DFT results

compound  symmetry  functional  ratio of the middle to the lowest plasma frequency
Cs3Cd4As4  #25  r²SCAN  5.7